Computed values

Sr3P2 in Ia-3, at 300 K | r2SCAN+rVV10 | median mean free path of heat-carrying phonons 81 nm | median τ of heat-carrying phonons 31 ps
lanthanum tritelluride (LaTe₃) in #63 | r2SCAN+SOC (remark: The undoped crystal's own electrons and holes change the coefficient by 10 μV/K or more up to 10²¹ per cm³ at 300 K, up to 10²¹ at 600 K and up to 10²¹ at 900 K, and the second set's often at heavier doping and lower temperature too. Those values, of which some even have their sign reversed, hang on the overlap, and on giving electrons and holes the same relaxation time. r2SCAN can close a real gap. HSE06 gives these bands no gap) | intrinsic Seebeck coefficient along the c axis at 600 K -4 μV K⁻¹ | intrinsic Seebeck coefficient along the c axis at 900 K -6 μV K⁻¹
elpasolite Cs₂NaInF₆, p-type conduction | HSE06+SOC (remark: The holes are so heavy that they may hop rather than move in bands, which the calculation assumes) | thermopower S with 1e+18 carriers/cm³ at 600 K 914 μV K⁻¹ | thermopower S with 1e+19 carriers/cm³ at 600 K 715 μV K⁻¹ | thermopower S with 1e+20 carriers/cm³ at 600 K 517 μV K⁻¹ | thermopower S with 1e+21 carriers/cm³ at 600 K 320 μV K⁻¹
Bi₆SeO₁₂ in #148, Pb substituting for Bi, in equilibrium with the phases into which the crystal would decompose | r2SCAN with HSE06 band edges | formation energy ΔEf with the Fermi level at the center of the bandgap 0.25 eV